Calculated properties

Calculations on a surface O atom (bonded to 2 Al, and to Al of the adsorbate; accepting an H bond from O; level with the adsorbate-free surface's top heavy atom) beside the adsorbed product of the step O-AlMe2* + O → O-AlMe(CH2)* + OH (earlier: AlMe3 monomer binds at O-H and loses Me as CH4) on hydroxylated α-Al2O3(0001), with 15.3 bridging OH per nm² (coverage 0.73 per nm²) with r2SCAN+rVV10 (remark: the product may have lower forms) yield a minimum O–Al bond length of 1.80 angstrom, a longest O–Al bond length of 1.89 angstrom, an interatomic distance of the O-Al bond (substrate to adsorbate) of 1.77 angstrom and an acceptor···H separation in the H bond accepted from O–H of 2.25 angstrom.